Computed values

When Al(CH3)ClI(a) → Al(CH3)I(a) + Cl(a) on Al3Sc(111)-Al/Sc is calculated with rev-vdW-DF2 (remark: this method puts whole depositions too far uphill), the ΔEr (each adsorbed species calculated separately) is 0.01 eV.
We ran r2SCAN+rVV10 on the ligand transfer F* + SiCl4 → Cl* + SiFCl3, which hands Cl to a top La atom (originally bonded to 9 F; already with 1 Cl in place of as many F) on LaF3(0001) (1.33 nm² cell) (remark: other bonds change too) and found that its equilibrium length of the newly formed Cl-La bond in the optimized product structure is 2.91 Å.
When B2 AuZn is calculated with r²SCAN (remark: not checked against measurements; the lattice has imaginary phonons at 295 K in one or more functionals), the (ħω_p)² is 93.3 eV².
When the reaction SiCl2(g) + H* → SiHCl2* (insertion in a surface bond) at a surface Si atom that is rebonded to a step on H-covered Si(001)-2×1 with rebonded SB steps (4.73 nm² cell) is calculated with transition-state theory on ωB97M-V//r2SCAN+rVV10 (remark: not checked against measurements), the log10 r (r in s⁻¹ per free site), from the gas phase at 1 Torr and 400 °C is -1.3, the log10 r (r in s⁻¹ per free site), from the gas phase at 1 Torr and 600 °C is -0.6, the log10 r (r in s⁻¹ per free site), from the gas phase at 1 Torr and 800 °C is -0.1, the log10 r (r in s⁻¹ per free site), from the gas phase at 1 Torr and 1000 °C is 0.2, the log10 k (s⁻¹) for barrier crossing from the adsorbed state, 400 °C is 5.3 and the log10 k (s⁻¹) for barrier crossing from the adsorbed state, 600 °C is 6.8.
When the reaction Mo(CO)6 → Mo(CO)5* + CO* at a full inhibitor layer of trimethoxy(propyl)silane (bound by Si(nPr)(OMe)3 → SiC5H13O2* + CH2O* + ½ H2; 2.0 per nm²), less one molecule per cell, on bare Mo(110) (1.54 nm² cell, gas at 10 Pa) is calculated with transition-state theory on r2SCAN+rVV10 (remark: not checked against measurements; from a constrained structure, not a true saddle; the inhibitors move aside, over an unknown barrier; with estimated vibrations), the log10 of the back-reaction rate constant in s⁻¹ at 250 °C is 7.4 and the log10 of the reactive sticking coefficient at 250 °C is 0.0.
We ran ωB97M-V//PBE0-D3(BJ) on the gas-phase reaction GeMe3(nPr) → GeHMe3 + propene (remark: not checked against measurements) and found that its Δ‡H at 298 K (one step) is 375.2 kJ/mol, its one-step activation free energy at 298 K and 1 bar is 375 kJ/mol, its one-step activation free energy at 500 K and 1 bar is 375 kJ/mol and its one-step activation free energy at 700 K and 1 bar is 373 kJ/mol.
When an O atom (bonded to 3 In; 3.59 Å from the defect) at an O vacancy holding one H (charge -1; as H on metal; the missing O was bonded to 2 Ga and 1 Zn; nearest metals Ga at 1.9 Å, Zn at 2.1 Å, Ga at 2.7 Å, Ga at 3.1 Å and Zn at 3.4 Å) in non-crystalline InGaZnO4 is calculated with r²SCAN (remark: not checked against measurements; a learned potential made the glass; it may ionize in a larger cell; metals trap two of the electrons, and in HSE06 such forms are almost never as stable as charge +1; without the cell's charged background, about 0.2 eV higher per unit of positive charge; with the core hole its sign may differ), the initial-state O 1s core-level binding energy shift relative to the O average in the defect-free film is -0.80 eV and the initial-state contribution to the O 1s binding energy shift, referenced to the same atom with no defect present is 0.08 eV.
We ran rev-vdW-DF2 on the surface reaction AlCl(ads) → Al(ads) + Cl(ads) on Ru(0001) and found that its d(Al–Cl) at the transition state for the bond being cleaved is 2.66 Å, its ν_imag of the transition state (magnitude, slab frozen) is 123 cm⁻¹, its net charge on the adsorbate at the saddle point (Bader partitioning) is 0.57 e and its ZPE correction to Ea,fwd is -0.01 eV.
When gaseous SnHI3 (name: hydridotriiodotin) is calculated with ωB97M-V//ωB97X-D3(BJ), the I 5p character of the vertically ionized orbital is 99 % and the RMS radius of the orbital vacated by vertical ionization is 2.2 Å.
We ran RPBE//rev-vdW-DF2 on CH2CH(a) → CH2(a) + CH(a) on the iridium (111) surface and found that its reaction barrier measured from the adsorbed reactant is 1.18 eV.
When decomposition of adsorbed SiCl2SiCl3 to adsorbed SiCl3 and adsorbed SiCl2 on Co/Si-terminated CoSi(100) is calculated with rev-vdW-DF2 (remark: the saddle has no imaginary mode on a rigid slab; the barrier may be far too high, as the path may not begin at the reactant's lowest pose), the stretched Si–Si distance of the dissociating bond in the transition state is 2.76 Å, the net charge on the adsorbate at the saddle point (Bader partitioning) is -0.27 e and the ZPE correction to Ea,fwd is -0.02 eV.
When gaseous RuH2(CO)2 (name: dicarbonyldihydridoruthenium) is calculated with ωB97M-V//ωB97X-D3(BJ), the Ru 4d character of the vertically ionized orbital is 99 % and the RMS radius of the orbital vacated by vertical ionization is 1.1 Å.